Crystal	Symmetry	System	Theory	Remark	Result
Cd2ZnTe3	P1	neutral Zn vacancy, 36-atom cell, from the pure elements	DFT (r2SCAN)	-	defect formation energy 2.71 eV
Pt5NiGeSi2	Amm2	-	hybrid DFT (HSE06)	doubtful: it includes the strain energy of another functional's geometry	energy of formation -0.67 eV per atom
Sn2PtS6	C2/m	Br substituting for S (next to 1 Pt and 2 Sn), 1 in 18	rev-vdW-DF2	-	substitution energy 0.40 eV
IrRh	R-3m	neutral rhodium monovacancy (V_Rh), 32-atom supercell	HISS	-	density of states within about 0.4 eV of the Fermi level 0.700 states/eV per atom
Ta2NbV3N6	P-6	neutral vanadium-on-tantalum antisite (site 2 of 2), relative to the pure elements, supercell of 36 atoms	DFT-PBEsol	-	defect formation energy 0.63 eV
Ga2GeS	I-42d	(110) surface, 7.9 Å film	hybrid DFT (HSE06)	-	ionization potential 5.27 eV
AlB3N2P2	Cm	nanosheet, 1L	r2SCAN+D3(BJ)	doubtful	ionization potential 5.52 eV
(100) ordered CdS0.2Se0.8 surface	I-4m2	film thickness 6.4 Å	r2SCAN+rVV10	-	surface energy 0.52 J/m²
(001) ordered PbS0.5Te0.5 surface	C2/m	film thickness 14.3 Å	hybrid DFT (HSE06)	-	ionization potential 4.31 eV
LaPTe	-	(010) slab, thickness ≈ 8 Å, indices referred to the ordered cell, Se substituted for the outermost Te	optB88-vdW	-	ionization potential 4.20 eV
CoNi3Cu4	P-4m2	substitutional platinum on the cobalt site (Pt_Co), site fraction 1/4	DFT (r2SCAN)	-	lattice constant a 3.586 Å; lattice constant c 6.966 Å; mean distance from the doped site to its 12 nearest neighbours 2.558 Å; change in volume per atom 1.376 %
(100) V5Sn surface	Cmmm	film thickness 8.7 Å	r2SCAN+D3(BJ)	-	surface energy 2.79 J/m²